Simulation summary

Q: What does r2SCAN shifted to the HSE06 gap give for rhombohedral Lu₂O₃ [R3̄c, No. 167]?
A: The n_o(589 nm) is 1.99 and the index of refraction along c at a wavelength of 589 nm is 1.94.
As measured, Lu2O3 (Ia-3) has a refractive index of 1.93 (ceramic, at 532 nm).